Simulation summary

N2 O1 Si2, struck O lattice atom, sinoite-type, c < b < a setting, 2-coordinated by Si, 200-atom cell, T = 0 K, PKA direction ~3° from [010], 74° from the closest bond direction, passing 1.6 Å from the Si atom 0.4 Å ahead, one run, E_PKA = 18.8 eV by r2SCAN molecular dynamics -> distance of the primary knock-on atom (PKA) from its initial position at 28.3 fs 2.97 Å, distance of the primary knock-on atom (PKA) from its initial position at 41.78 fs 3.79 Å, distance of the primary knock-on atom (PKA) from its initial position at 63.41 fs 4.77 Å, distance of the primary knock-on atom (PKA) from its initial position at 94.25 fs 5.52 Å, distance of the primary knock-on atom (PKA) from its initial position at 141.12 fs 5.63 Å, distance of the primary knock-on atom (PKA) from its initial position at 209.39 fs 5.12 Å
Al1 As1 (F-43m, No. 216), struck Al lattice atom, E_recoil = 17.2 eV, single run, T = 0 K, N = 144 atoms, CN = 4 (As), PKA direction [1 1 0.17], 28° off the PKA→As bond vector, impact parameter b = 0.5 Å to Al 4.0 Å ahead by r2SCAN molecular dynamics -> distance of the primary knock-on atom (PKA) from its initial position at 404.48 fs 4.54 Å